{"compound": "thermal ALD of CoSi2 on Si-terminated CoSi2(111) from Co(iPr-dad)2, then Si2H6", "system": "doses: 10 Pa for 2 s then 100 Pa for 10 s, with 5 s purges, iPr-dad: 1,4-diisopropyl-1,4-diazabutadiene", "method": "a mean-field microkinetic model on RPBE//rev-vdW-DF2 (worse than guessing on published processes)", "remark": "this model missed its lab check; growth from the precursor alone may be false; the model has no sink for the precursor's carbon, so any that stays limits growth; no growth of CoSi2; that may be false, as this functional puts deposition too far uphill", "net growth per cycle of cobalt at a deposition temperature of 400 °C [atoms/nm²]": 0.00, "net growth per cycle of silicon at a deposition temperature of 400 °C [atoms/nm²]": 0.00}
{"compound": "two-step thermal ALD of CoSi by exposure of Co/Si-terminated CoSi(100) to the (η⁵-C5H5)Co(CO)2 precursor and then the Si3H8 co-reactant", "system": "doses: 10 Pa for 2 s then 100 Pa for 10 s, with 5 s purges", "method": "a mean-field microkinetic model on r²SCAN+rVV10//rev-vdW-DF2 (worse than guessing on published processes)", "remark": "this model missed its lab check; growth from the precursor alone may be false; the model has no sink for the precursor's carbon, so any that stays limits growth; the slab's lower magnetic state isn't used; no growth of CoSi, with solid SiC favoured; that may be false, as this functional puts deposition too far uphill", "net growth per cycle of cobalt at a deposition temperature of 100 °C [atoms/nm²]": 0.00, "net growth per cycle of silicon at a deposition temperature of 100 °C [atoms/nm²]": 0.00, "net growth per cycle of cobalt at a deposition temperature of 200 °C [atoms/nm²]": 0.00, "net growth per cycle of silicon at a deposition temperature of 200 °C [atoms/nm²]": 0.00}